According to ωB97M-V//ωB97X-D3(BJ), gaseous MnBr3 (name: manganese tribromide) (remark: not checked against measurements) has an ionization energy (adiabatic, cation rearranged) of 9.37 eV, an electron affinity at the fixed neutral geometry of 4.23 eV, an adiabatic electron affinity Eea of 4.84 eV and a vertical detachment energy (VDE) of the anion of 5.21 eV.
According to B2GP-PLYP-D3(BJ)//ωB97X-D3(BJ), gaseous C2F3 (name: trifluorovinyl radical) (remark: a ground state's spin is unsure) has an ionization energy (adiabatic) of 9.93 eV.
At the B2GP-PLYP-D3(BJ)//ωB97X-D3(BJ) level, gaseous CuF (name: copper monofluoride) (remark: not checked against measurements; the double hybrid and the other functionals disagree) shows an ionization energy (adiabatic) of 10.96 eV.
At the r2SCAN-D4//ωB97X-D3(BJ) level, gaseous GaMe2F (name: fluorodimethylgallium) (remark: not checked against measurements) shows an ionization energy (adiabatic) of 9.34 eV, an adiabatic electron affinity Eea of 0.29 eV and a vertical detachment energy (VDE) of the anion of 1.21 eV.
At the B2GP-PLYP-D3(BJ)//ωB97X-D3(BJ) level, gaseous BFI (name: fluoroiodoboron) shows an ionization energy (adiabatic) of 7.37 eV.
According to B2GP-PLYP-D3(BJ)//ωB97X-D3(BJ), gaseous CF3SF5 (name: trifluoromethylsulfur pentafluoride) (remark: not checked against measurements) has an adiabatic ionisation energy (cation relaxes to weakly associated fragments) of 10.28 eV and a vertical detachment energy (VDE) of the anion of 3.86 eV.
At the CCSD(T)//ωB97X-D3(BJ) level, gaseous SI2 (name: sulfur diiodide) shows an ionization energy (adiabatic) of 8.71 eV.
According to ωB97M-V//ωB97X-D3(BJ), gaseous LaCl2(OH2) (name: aquadichlorolanthanum) (remark: not checked against measurements) has an ionization energy (adiabatic) of 5.22 eV.
At the B2GP-PLYP-D3(BJ)//ωB97X-D3(BJ) level, gaseous RhOCl (name: chlorooxorhodium) (remark: not checked against measurements; a ground state's spin is unsure; spin-contaminated) shows an ionization energy (adiabatic) of 10.20 eV.
According to r2SCAN-D4//ωB97X-D3(BJ), gaseous GeH3(SiH3) (name: (silyl)germane) (remark: not checked against measurements) has an ionization energy (adiabatic) of 9.32 eV.
According to PBE0-D3(BJ)//ωB97X-D3(BJ), gaseous ScF (name: scandium monofluoride) has an ionization energy (adiabatic) of 6.42 eV.
According to PBE0-D3(BJ)//ωB97X-D3(BJ), gaseous IrFCl2 (name: dichlorofluoroiridium) (remark: not checked against measurements; a ground state's spin is unsure) has an ionization energy (adiabatic) of 9.76 eV.